First-principles data

Within hybrid DFT (HSE06), the (11-20) face of RuCoNi₂ intermetallic (R-3m) (3.8 Å film) is found to have a calculated energy band gap of 0.00 eV.
V_Ca[0] (site 2 of 2) in ordered Sr₀.₂Ca₀.₈S (C2/m) (30-atom cell, from the pure elements) was studied in MACE-MPA-0 (machine-learned potential), where its E_form equals 5.79 eV.
A neutral H interstitial in SnGe13 (R3m) (42-atom cell) was studied in DFT (LDA), where its calculated highest occupied to lowest unoccupied eigenvalue gap equals 0.000 eV.
Within PET-OMAD-S (machine-learned potential), V_Te[0] (site 2 of 2) in La₈P₃NTe₄ (R-3m) (32-atom cell, from the pure elements) is found to have an E_form of 2.86 eV.
a (110)-oriented ordered Ba₀.₅Sr₁.₅Zn surface (C2/m) (4.3 Å film) was studied in HSEsol, where its average DOS within approximately ±0.2 eV of the Fermi level equals 0.988 states/eV per atom.
Within hybrid DFT (HSE06), WPt₃Cu₂ intermetallic (P4/mmm) (remark: doubtful: it includes the strain energy of another functional's geometry) is found to have a ΔH_f of -0.26 eV atom⁻¹.
The (101) surface of Y5PtZn4 (P4/mmm) (13.8 Å film) was studied in HSEsol (remark: doubtful: it includes the strain energy of another functional's geometry), where its surface energy equals 1.39 J/m2.
Sn_In (site 2 of 3) in PtIn₅ intermetallic (Fmmm) (1 in 20) was studied in DFT (r2SCAN), where its average DOS within approximately ±0.4 eV of the Fermi level equals 0.258 states/eV per atom.
GaPbIO₆ (P312) was studied in DFT (PBEsol), where its C13 equals 60.20 GPa, its C33 equals 115.9 GPa, its C44 equals 41.63 GPa, its Poisson's ratio ν_H in the Hill approximation equals 0.309, its longitudinal acoustic velocity (polycrystalline average) equals 4.938 km/s and its transverse acoustic velocity v_T in polycrystalline form equals 2.595 km/s.
Within DFT (PBEsol), the (110) surface of MoRu2 (C2/m) (7.8 Å film) is found to have an E_vac − E_F of 4.18 eV.
Within WC, ScPtCu intermetallic (I4mm) is found to have a ΔH_f of -0.74 eV atom⁻¹.
Within r2SCAN+D3(BJ), Ba5Mg (P4/mmm) is found to have an average DOS within approximately ±0.2 eV of the Fermi level of 1.593 states/eV per atom.